| Formula | Space group | Case | Functional | Remark | Result |
|---|---|---|---|---|---|
| Sb$_4$S$_3$Te$_3$ | Cm | - | LDA | doubtful: the gap is so narrow that the bands may be inverted | electron band mass 0.22 m0 |
| BiNaF2Br2 | P4mm, tetragonal | neutral bromine on the sodium site (BrNa), biaxially strained by +2% in the (001) plane, supercell of 24 atoms, pure-element chemical potentials | PBE | - | formation energy E$_f$ 5.23 eV |